Task: estimate the PBEsol result for Bi(Au) in Ca₂AuN (Cmcm) (12.5% Bi substitution) (remark: doubtful: the moment doesn't fit the electron count, so bands are partly filled on this k-mesh).
Answer: M<sub>tot</sub> per cell 0.664 μB and largest local magnetic moment (spin contribution) 0.061 μB

Task: estimate the HSE12s result for the Mg-Yb-Ga compound MgYbGa<sub>4</sub> (P-6m2, No. 187).
Answer: electronic density of states near the Fermi level (within about 0.2 eV) 0.167 states/eV per atom